O8 Sn3 Ta2 [No. 15]; HSE06 hybrid DFT; enthalpy of formation -2.17 eV atom⁻¹
As1 Te1 Y1 [No. 62]; r2SCAN+rVV10; bulk elastic modulus 72 GPa
Ir1 Nb2 Te4 [No. 12]; r2SCAN meta-GGA; theoretical band gap Eg 0.00 eV
CuV2O6 [P21/c]; r2SCAN, Reuss's bound at 300 K; r2SCAN Reuss-averaged bulk modulus at 300 K 25.5 GPa
Fe1 Si1(101) slab [No. 62]; r2SCAN meta-GGA; surface energy per unit area 2.12 J/m²
As1 Cu1 S1 Si1(010) slab [No. 31]; r2SCAN meta-GGA; ionization potential 4.60 eV
Ca9Fe2N8 [C2/m]; r2SCAN meta-GGA; cell volume per atom 17.1 Å³ per atom
Al2 Bi1 Sb1(112) slab [No. 115]; RPBE; N adsorption energy (RPBE) 0.63 eV
ordered Cd0.75Zn0.25Te [No. 215]; r2SCAN+rVV10; magnetization M 0.00 μ_B/atom
Sr2BiVO6 [Cmc21], (221) surface; r2SCAN meta-GGA; surface energy per unit area 0.67 J/m²
CuTe [P-3m1]; r2SCAN+D4; theoretical band gap Eg 0.00 eV
Cd13 Li2 Pb1 Se16 [No. 121]; r2SCAN+rVV10; modulus of rigidity (G) 13 GPa; Young's modulus of elasticity 36 GPa